Compound & Method & Remark & Thermochemical threshold E$_{th}$(0 K) [eV] \\
\hline
gas-phase dissociative ionization e⁻ + Y(allyl)3 → Y(allyl)2⁺ + allyl + 2 e⁻ & PBE0-D3(BJ)//ωB97X-D3(BJ) & not checked against measurements & 8.07 \\
gas-phase ion-pair formation e⁻ + AsMe2(NiPr2) → AsMe(NiPr2)⁺ + CH3⁻ + e⁻ & r2SCAN-D4//ωB97X-D3(BJ) & not checked against measurements & 8.57 \\
the gas-phase dissociative ionization e⁻ + BH(tBu)2 → B(tBu)2 + H⁺ + 2 e⁻ & PBE0-D3(BJ)//ωB97X-D3(BJ) & not checked against measurements & 17.83 \\
gas-phase ion-pair formation e⁻ + Sn(iPr)(NMe2)2 → Sn(iPr)(NMe2)⁻ + NMe2⁺ (rearranged) + e⁻ & r2SCAN-D4//ωB97X-D3(BJ) & not checked against measurements & 6.42 \\